* C3Mg2 (C2/m, No. 12): HSEsol mean atomic volume 10.7 Å³/atom